{"compound": "rhombohedral SnGeIn₄Se₈", "space_group": "R3m", "method": "DFT-PBEsol", "density of states within about 0.4 eV of the Fermi level [states/eV per atom]": 0.277}
{"compound": "cubic MnCoAl₄O₈", "space_group": "F4̄3m", "method": "r²SCAN+rVV10", "remark": "not the ground state", "magnetic moment [μB/atom]": 0.57}